Calculated properties

At the r2SCAN+rVV10 level, Te(tBu)2 adsorbed on bare Cu(111) (molecular adsorbate, areal density 0.67 nm⁻²) shows a shortest bond from adsorbate Te to surface Cu of 2.61 Å, a largest adsorption-induced change in Te-C bond length of 0.093 Å and a largest-magnitude change in C-C bond length on adsorption (signed) of -0.015 Å.